{"compound": "Ti2TcFe", "space_group": "Fm-3m", "method": "r²SCAN", "bulk modulus [GPa]": 170}
{"compound": "Ni4Fe", "space_group": "#123", "method": "r²SCAN", "formation energy [eV per atom]": -0.10}
{"compound": "PdSm2O4", "space_group": "#64", "method": "HSE", "remark": "4f levels left out", "calculated band gap [eV]": 1.68}
{"compound": "ZnTi4N2", "space_group": "#63", "method": "r²SCAN", "bulk modulus [GPa]": 193}
{"compound": "V2HoCaO6", "space_group": "#7", "method": "HSE", "formation energy [eV per atom]": -3.10}
{"compound": "Mg2B2O5", "space_group": "P21/c", "method": "diffusion Monte Carlo on cohesion (with LDA's fixed nodes)", "cohesive energy by diffusion Monte Carlo [eV per atom]": 6.11}
{"compound": "CoFeGe2", "space_group": "#4", "method": "r²SCAN", "largest atomic moment [μB]": 1.95, "magnetisation [T]": 0.00, "size of the spin polarisation at Fermi level [%]": 0.00, "lead of parallel spins over the best other order [meV per magnetic atom]": -27}
{"compound": "MnAg2SiSe4", "space_group": "#31", "method": "HSE", "calculated band gap [eV]": 1.98}
{"compound": "Al2BeS4", "space_group": "#121", "method": "r²SCAN", "bulk modulus [GPa]": 62}
{"compound": "B1 thorium(IV) carbide", "method": "the RPA on the volume (on r2SCAN's orbitals)", "volume by the RPA [Å³ per atom]": 19.33}
{"compound": "Sn2MgO3", "space_group": "#62", "method": "HSE", "calculated least direct gap [eV]": 2.11, "density [g/cm³]": 5.42, "energy above competing phases [meV/atom]": 109}
{"compound": "chalcopyrite zinc tin diphosphide", "method": "r2SCAN+rVV10", "density [g/cm³]": 4.57, "energy above competing phases [meV/atom]": -32, "cohesive energy [eV/atom]": 3.33, "measured": "density = 4.527 g/cm³ (chalcopyrite, X-ray)"}
{"compound": "Zr5Pt3", "space_group": "P63/mcm", "method": "r2SCAN, harmonic", "lowest optical phonon at Γ (negative if imaginary) by r2SCAN [cm⁻¹]": 13, "highest phonon at Γ without the LO shift by r2SCAN [cm⁻¹]": 264, "lowest phonon among the waves that double the cell (negative if imaginary) by r2SCAN [cm⁻¹]": 25, "most imaginary phonon (negative, or 0 if there is none) by r2SCAN [cm⁻¹]": 0, "top of the phonon spectrum by r2SCAN [cm⁻¹]": 264, "mean phonon frequency by r2SCAN [cm⁻¹]": 118}
{"compound": "ZnNi2Si2", "space_group": "#164", "system": "(10-10) surface plane, no spin", "method": "r²SCAN", "surface energy [J/m²]": 1.46}
{"compound": "Ni3Mn", "space_group": "#139", "system": "(001) surface plane", "method": "r²SCAN", "surface energy [J/m²]": 2.34}
{"compound": "In3AuBa2", "space_group": "#8", "method": "r²SCAN", "bulk modulus [GPa]": 37}